We ran DFT-PBEsol on perovskite SrTiO3 with 1 Ba for Sr in 4 formula units ((111) film at -2% biaxial strain, space group Pm, pseudocubic axes a ≤ b ≤ c) (remark: the same calculation in r2SCAN+rVV10 missed its lab check; functionals disagree on how polar it is; for one orientation of the dopants; the cell is polar, so this may be a frozen ferroelectric's response; r2SCAN+rVV10 missed a lab check of how strain shifts anatase's soft mode; omits the quantum motion that keeps real SrTiO3 non-polar) and found that its polar soft-mode frequency ωSM along a is 91 cm⁻¹, its soft-mode frequency (E ∥ b) is 105 cm⁻¹, its soft-mode frequency along the c axis is 105 cm⁻¹, its fractional soft-mode contribution to ε_ion along a is 0.53, its soft-mode fraction of the ionic dielectric constant along b is 0.22 and its c-axis soft-mode contribution normalized to the c-axis ionic dielectric constant is 0.22.